According to r²SCAN, PbSn₂Se₂Te(112̄0) surface (space group #156) (4.3 Å thin film) has a calculated smallest direct gap of 1.570 eV.

At the GGA-PBEsol level, Cd₄ZnS₄Se(010) surface (space group #44) (8.1 Å thin film) shows a calculated smallest direct gap of 1.546 eV.

According to vdW-DF2, Al₂SbBi(110) surface (space group #122) (8.8 Å thin film) (remark: doubtful: the result may owe much to the strain of another method's geometry) has a calculated smallest direct gap of 1.276 eV.

At the HSE level, the (010) surface of TiSi3C4 (space group Cm) (4.7 Å film) shows a calculated smallest direct gap of 0.882 eV.